{"formula": "pyridine adsorbed on hydroxylated monoclinic HfO2(-111), with 2.3 terminal OH and 2.3 bridging OH per nm²", "case": "intact molecule, surface coverage 0.76 nm^-2", "xc": "r2SCAN+rVV10", "deformation energy of the surface [eV]": 0.24, "deformation energy of the adsorbate [eV]": 0.02, "interaction energy of the deformed adsorbate and surface [eV]": -1.73, "nonlocal dispersion term of the adsorption energy [eV]": -0.35}
{"formula": "XeF2 adsorbed on α-quartz SiO2(0001) with 9.7 geminal silanols per nm²", "case": "coverage 0.70 per nm², intact", "xc": "r2SCAN+rVV10", "deformation energy of the surface [eV]": 0.03, "deformation energy of the adsorbate [eV]": 0.00, "interaction energy of the deformed adsorbate and surface [eV]": -0.41, "nonlocal dispersion term of the adsorption energy [eV]": -0.16, "zero-point energy change on adsorption [eV]": 0.01, "highest harmonic wavenumber of the adsorbate [cm-1]": 547}
{"formula": "CF4 adsorbate on Si(111) with a complete Si–CH3 termination layer", "case": "intact molecule, surface coverage 0.87 nm^-2", "xc": "r2SCAN+rVV10", "deformation energy of the surface [eV]": 0.00, "deformation energy of the adsorbate [eV]": 0.00, "interaction energy of the deformed adsorbate and surface [eV]": -0.16, "nonlocal dispersion term of the adsorption energy [eV]": -0.11, "zero-point energy change on adsorption [eV]": 0.01, "highest harmonic wavenumber of the adsorbate [cm-1]": 1240}
{"formula": "SF6 on hydroxylated α-Al2O3(0001) with 15.3 bridging OH per nm²", "case": "intact molecule, surface coverage 0.73 nm^-2", "xc": "r2SCAN+rVV10", "deformation energy of the surface [eV]": 0.00, "deformation energy of the adsorbate [eV]": 0.00, "interaction energy of the deformed adsorbate and surface [eV]": -0.27, "nonlocal dispersion term of the adsorption energy [eV]": -0.20}
{"formula": "N2H4 on the unhydroxylated, clean rutile TiO2(110) slab", "case": "intact molecule, surface coverage 0.87 nm^-2", "xc": "r2SCAN+rVV10", "deformation energy of the surface [eV]": 0.51, "deformation energy of the adsorbate [eV]": 0.19, "interaction energy of the deformed adsorbate and surface [eV]": -2.68, "nonlocal dispersion term of the adsorption energy [eV]": -0.29, "zero-point energy change on adsorption [eV]": 0.12, "highest harmonic wavenumber of the adsorbate [cm-1]": 3497}
{"formula": "BuOH adsorbed on β-Si3N4(0001) with 6.0 F and 6.0 NH per nm²", "case": "intact molecule, surface coverage 0.67 nm^-2", "xc": "r2SCAN+rVV10", "deformation energy of the surface [eV]": 0.06, "deformation energy of the adsorbate [eV]": 0.01, "interaction energy of the deformed adsorbate and surface [eV]": -0.73, "nonlocal dispersion term of the adsorption energy [eV]": -0.29}
{"formula": "SiI4 adsorbed on bare TiN(100)", "case": "coverage 0.86 per nm², intact", "xc": "r2SCAN+rVV10", "remark": "partly dissociated, with a bond stretched by over 18%; at best metastable, as a reacted form is lower in r2SCAN+rVV10", "deformation energy of the surface [eV]": 1.11, "deformation energy of the adsorbate [eV]": 4.37, "interaction energy of the deformed adsorbate and surface [eV]": -9.04, "nonlocal dispersion term of the adsorption energy [eV]": -0.90, "zero-point energy change on adsorption [eV]": -0.03, "highest harmonic wavenumber of the adsorbate [cm-1]": 333}
{"formula": "HfF4 on (2×1) Si0.5Ge0.5(100) with the dimer dangling bonds saturated by hydrogen, one H per dimer atom", "case": "intact molecule, surface coverage 0.82 nm^-2", "xc": "r2SCAN+rVV10", "remark": "one random arrangement of the alloy", "deformation energy of the surface [eV]": 0.02, "deformation energy of the adsorbate [eV]": 0.08, "interaction energy of the deformed adsorbate and surface [eV]": -0.72, "nonlocal dispersion term of the adsorption energy [eV]": -0.26, "zero-point energy change on adsorption [eV]": 0.01, "highest harmonic wavenumber of the adsorbate [cm-1]": 663}
{"formula": "TaCl5/AlN(0001) with NH2 and NH3 on the top-layer Al atoms in a 3:1 ratio", "case": "intact molecule, surface coverage 1.00 nm^-2", "xc": "r2SCAN+rVV10", "remark": "the slab has an unscreened polarization field", "deformation energy of the surface [eV]": 0.22, "deformation energy of the adsorbate [eV]": 0.35, "interaction energy of the deformed adsorbate and surface [eV]": -1.24, "nonlocal dispersion term of the adsorption energy [eV]": -0.48, "zero-point energy change on adsorption [eV]": 0.02, "highest harmonic wavenumber of the adsorbate [cm-1]": 409}
{"formula": "PhSH adsorbed on Ru(0001), with a quarter layer of O in hcp hollows (2×2)", "case": "intact molecule, surface coverage 0.99 nm^-2", "xc": "r2SCAN+rVV10", "remark": "at best metastable, as a reacted form is lower in r2SCAN+rVV10", "deformation energy of the surface [eV]": 0.06, "deformation energy of the adsorbate [eV]": 0.02, "interaction energy of the deformed adsorbate and surface [eV]": -1.89, "nonlocal dispersion term of the adsorption energy [eV]": -0.60}
{"formula": "GeH4/graphene (freestanding)", "case": "intact molecule, surface coverage 0.77 nm^-2", "xc": "r2SCAN+rVV10", "deformation energy of the surface [eV]": 0.00, "deformation energy of the adsorbate [eV]": 0.00, "interaction energy of the deformed adsorbate and surface [eV]": -0.21, "nonlocal dispersion term of the adsorption energy [eV]": -0.13, "zero-point energy change on adsorption [eV]": 0.03, "highest harmonic wavenumber of the adsorbate [cm-1]": 2167}
{"formula": "H2O adsorbed at the bare (-111) face of monoclinic ZrO2", "case": "intact molecule, surface coverage 0.75 nm^-2", "xc": "r2SCAN+rVV10", "remark": "at best metastable, as a reacted form is lower in r2SCAN+rVV10", "deformation energy of the surface [eV]": 0.35, "deformation energy of the adsorbate [eV]": 0.15, "interaction energy of the deformed adsorbate and surface [eV]": -1.84, "nonlocal dispersion term of the adsorption energy [eV]": -0.15, "zero-point energy change on adsorption [eV]": 0.09, "highest harmonic wavenumber of the adsorbate [cm-1]": 3813}